## ZnMgHg$_{2}$S$_{4}$ [P3m1, No. 156], ordered P3m1 structure with 10% unlike-atom pairs
DFT-PBEsol results
computed band gap: 0.15 eV